DFT-r2SCAN predicts that TiZrGe₂Si₂ (C2) has a density of states within about 0.2 eV of the Fermi level of 0.335 states/eV per atom, a Drude plasma energy (mean over directions) of 5.313 eV and a resistivity times mean free path, ρλ (mean over directions) of 12.97 10⁻¹⁶ Ω m².
DFT (LDA) predicts that PtCoSi₄ (P4/mmm) (at 12 GPa) has a density of states within about 0.2 eV of the Fermi level of 0.202 states/eV per atom.
DFT-PBEsol gives ZrCo2P2 (P-3m1) (at 3 GPa) a density of states within about 0.2 eV of the Fermi level of 0.815 states/eV per atom.
MS0 predicts that Hf3NbCN3 (Pmmm) (on the lattice of Hf3ZrCN3) has a density of states within about 0.2 eV of the Fermi level of 0.296 states/eV per atom.
DFT-r2SCAN gives Sn2Hg3Se2Te3 (R3m) a density of states within about 0.2 eV of the Fermi level of 0.275 states/eV per atom.
PBEsol+SOC predicts that PbTiZrO₂ (Cmcm) has a density of states within about 0.2 eV of the Fermi level of 0.655 states/eV per atom, a largest spin moment on one atom of 0.520 μB and a largest orbital moment on one atom, in size of 0.015 μB.
DFT-r2SCAN predicts that L12 NiPt₃ (Pm3̄m) (+2.25% shear strain between [110] and [001]) has a density of states within about 0.2 eV of the Fermi level of 1.024 states/eV per atom, a mean Fermi velocity of 3.419 10⁵ m/s, a largest spin moment on one atom of 1.087 μB and a shear stress of 2.150 GPa.
HSEsol gives Ag2InSnSb2 (R3m) (-0.75% uniaxial strain along [0001]) a density of states within about 0.2 eV of the Fermi level of 0.289 states/eV per atom, an energy relative to the unstrained cell of 0.154 meV/atom and a uniaxial stress, positive in tension of -0.266 GPa.
MS-PBEl gives AlZnMg₆ (Pm3̄) (remark: doubtful) a density of states within about 0.2 eV of the Fermi level of 0.313 states/eV per atom.
r2SCAN+rVV10 gives GaAu₂Mn (Fm3̄m) (+1.2% uniaxial strain along [110]) a density of states within about 0.2 eV of the Fermi level of 0.358 states/eV per atom, a mean Fermi velocity of 9.328 10⁵ m/s, a spin polarisation near the Fermi level of -21.88 % and a largest spin moment on one atom of 4.208 μB.
mBEEF gives NiPdFe (I4mm) a density of states within about 0.2 eV of the Fermi level of 0.627 states/eV per atom, a mean Fermi velocity of 4.865 10⁵ m/s, a spin polarisation near the Fermi level of -48.82 % and a largest spin moment on one atom of 3.103 μB.
AM05 gives Sn₂Au₂Ba (I4/mmm) (remark: doubtful: it relaxed to a cell whose proportions differ from the given one's by over 8%) a density of states within about 0.2 eV of the Fermi level of 0.469 states/eV per atom.